DFT-HSE06 run on potassium niobium oxide (KNbO3) (Ima2) finished: calculated E_gap = 4.74 eV
DFT-HSE06 run on cadmium indium bromide (CdInBr3) (Pnma) finished: calculated E_gap = 2.67 eV
DFT-PBE run on RbBF4 (I41/amd) finished: magnetic moment = 0.00 Bohr magnetons per atom
DFT-r2SCAN run on cesium thallium hafnium oxide (CsTlHfO3) (C2/m) finished: magnetic moment = 0.00 Bohr magnetons per atom
r2SCAN+rVV10 run on lead vanadium oxide (PbV2O5) (Pmmn) finished: crystallographic density D_x = 6.29 g/cc, E_compound − E_competing phases = 12 meV atom⁻¹, cohesive energy = 5.78 eV/atom
DFT-r2SCAN run on intermetallic LiYCo2 (Pmma) finished: cell volume per atom = 17.7 Å³ per atom
r2SCAN+U run on Mn7O12 (P-1) finished: magnetic moment = 1.32 Bohr magnetons per atom
r2SCAN+rVV10 run on rubidium platinum scandium sulfide (Rb3Pt2Sc3S10) (Cm) finished: calculated E_gap = 1.10 eV
r2SCAN+U run on Li4Fe3F12 (C2) finished: magnetic moment = 0.32 Bohr magnetons per atom
DFT-r2SCAN run on intermetallic CuZn5Ga (C2/m), spin-paired calculation finished: crystallographic density D_x = 7.50 g/cc, cohesive energy = 1.99 eV/atom, DOS at the Fermi level = 0.24 per eV per atom
r2SCAN+rVV10 run on copper hafnium telluride (Cu2HfTe3) (C2/m) finished: E_f = -0.46 eV/atom
DFT-HSE06 run on cadmium gold selenide (CdAu2Se2) (C222) finished: calculated smallest direct band-gap energy E_g,dir = 1.19 eV